Calculated properties

## hexagonal La<sub>2</sub>O<sub>3</sub> in P-3m1, La-site Ba
DFT-HSE06 results
r<sub>min</sub>(Ba–O), charge state q = +2: 2.50 Å
displacement of Ba from the lattice site in charge state +2: 0.21 Å
r<sub>min</sub>(Ba–O), charge state q = +1: 2.52 Å
displacement of Ba from the lattice site in charge state +1: 0.21 Å
r<sub>min</sub>(Ba–O), charge state q = -1: 2.54 Å
displacement of Ba from the lattice site in charge state -1: 0.09 Å

## zircon-type HfSiO<sub>4</sub>, Si-site Ba
DFT-r2SCAN results
r<sub>min</sub>(Ba–O), charge state q = +3: 2.37 Å
displacement of Ba from the lattice site in charge state +3: 0.89 Å
r<sub>min</sub>(Ba–O), charge state q = +2: 2.32 Å
displacement of Ba from the lattice site in charge state +2: 0.81 Å
r<sub>min</sub>(Ba–O), charge state q = +1: 2.24 Å
displacement of Ba from the lattice site in charge state +1: 0.79 Å